Crystal	Symmetry	System	Method	Remark	Result
oxygen vacancy in amorphous indium–gallium–zinc oxide (In:Ga:Zn atomic ratio 4:2:3)	-	mean over sites	DD-PBE0	a learned potential made the glass; not checked against measurements; in r2SCAN it would probably ionise first at most sites; a larger cell would probably lower r2SCAN's barrier at most sites	lowest single-hop vacancy migration barrier, charge 0 1.80 eV
glassy GaF3	-	reaction Ga(CH3)* + F* + Al(CH3)3(g) → Ga(CH3)2* + AlF(CH3)2(g) at a top Ga atom (originally bonded to 5 F), 1.39 nm² cell	ωB97M-V//r2SCAN+rVV10	not checked against measurements; a state may be metastable; one site of one small amorphous model	reaction energy of ligand uptake -0.18 eV
Cr(CO)6 on F-terminated monoclinic HfO2(-111), 18.3 F per nm²	-	coverage 0.76 per nm², intact	r2SCAN+rVV10	the surface is metastable, as it has a lower form; a bond of the surface opens	d_min(O_ads-Hf_surf) 2.45 Å; largest Δr(Cr–C) upon adsorption -0.056 Å; largest Δr(C–O) upon adsorption 0.021 Å
gaseous Nb(N(CH3)2)5	-	10 Pa in 100 Pa of N2	unimolecular rate theory on r2SCAN-D4//PBE0-D3(BJ)	the same calculation in ωB97M-V missed its lab check on main-group rates	lg(k_upper / s⁻¹) at 100 °C, one-step unimolecular decomposition, sum over channels -3.6; lg(k_upper / s⁻¹) at 200 °C, one-step unimolecular decomposition, sum over channels 0.0; lg(k_upper / s⁻¹) at 300 °C, one-step unimolecular decomposition, sum over channels 2.4; lg(k_upper / s⁻¹) at 400 °C, one-step unimolecular decomposition, sum over channels 4.3; temperature at which the upper bound on the total single-step unimolecular decomposition rate constant reaches 0.01 s⁻¹ 140 °C
InF3(01-12) surface	-	reaction In* + 3 F* + 2 CH3OH(g) → In vacancy + InF(OCH3)2(g) + 2 HF(g) at a top In atom (originally bonded to 6 F), 1.17 nm² cell	r2SCAN+rVV10	this method missed its lab check on which materials etch	ΔE_rxn per atom removed (overall reaction) 5.69 eV
gaseous Si(NMe2)3(OAc)	-	-	PBE0-D3(BJ)	-	R(Si-N), central atom-ligand 1.701 Å; d_min(Si-O), central atom to ligand 1.702 Å; maximum Si-O distance between the central atom and its ligands 3.050 Å; IAO partial charge of the central Si atom 1.57 e; q_Bader(Si), central atom 3.18 e
gaseous LaCl2(NHMe)⁺	-	doublet, cation of: dichloro(methylamido)lanthanum	ωB97X-D3(BJ)	-	lanthanum–chlorine distance (centre to ligand) 2.528 Å; d(La–N) 2.561 Å; angle between two La–Cl bonds 113 deg; θ_min(Cl–La–N) 92 deg; maximum Cl–La–N valence angle 93 deg
GaAs	-	Cl at the As position, in its lowest form at each charge	hybrid DFT (HSE06)	-	one third of the trace of the isotropic elastic dipole tensor, Tr(P)/3, in the +2 charge state with the Fermi energy at the valence-band edge (positive if the defect expands the lattice) 5.8 eV
dissociation of adsorbed Ti(CH3)2 to adsorbed Ti(CH3) and CH3 on Si-terminated TiSi(210) (lattice constants b < c < a)	-	-	rev-vdW-DF2	-	length of the breaking Ti-C bond in the transition state 3.02 Å; TS imaginary mode frequency with a frozen slab (absolute value) 125 cm^-1; Q_ads^TS (Bader, net) -0.32 e; ΔZPE‡ (forward) 0.01 eV
bixbyite In2O3	Ia-3	Ca on In's site, charge +1, spin 1, on the In site with 6 O at a mean 2.18 Å, about Ci symmetry, nucleus: In with 6 O at 2.12 to 2.32 Å, 4.81 Å from the atom with the most spin, mean of 2 alike	PBEsol on HSE06 geometries	a lower, rearranged state exists	e²Qq/h of ¹¹⁵In -89.7 MHz; site spin magnetisation (Voronoi-cell integration) 0.002 electrons
reaction CH3NH* → CH3* + NH* on Al-terminated γ-TiAl(110)	-	-	harmonic transition-state theory on RPBE//rev-vdW-DF2	-	log10 of the forward rate coefficient in s⁻¹ at 200 °C -4.6; log10 of the forward rate coefficient in s⁻¹ at 300 °C -1.4; log10 of the forward rate coefficient in s⁻¹ at 400 °C 0.9; log10 of the backward rate constant in site⁻¹ s⁻¹ at 300 °C and unit coverages -6.7
N/C49-TiSi2(021) (atomic adlayer, Si-terminated substrate, a < c < b)	-	1.36 nm² cell	r2SCAN+rVV10//rev-vdW-DF2	not checked against measurements; the surface itself rearranges; lies above a mixture of thinner and denser layers in rev-vdW-DF2; may be far too high, as forms that rebuild the surface were set aside	mean reaction energy per adsorbate for forming the adlayer from N2(g), at 11.8 nm⁻² -1.02 eV; mean reaction energy per adsorbate for forming the adlayer from N2(g), at 14.7 nm⁻² -1.04 eV